- In4Al3P2As5 in No. 1, S substitutional on As (site 2 of 5), 1/10 substitution: HSE06 (remark: doubtful: it includes the strain energy of another functional's geometry) substitution energy 0.5 eV
- Mg5Pt6Ni in No. 71, neutral B interstitial, periodic cell with 36 atoms: LDA density of states within about 0.4 eV of the Fermi level 0.422 states/eV per atom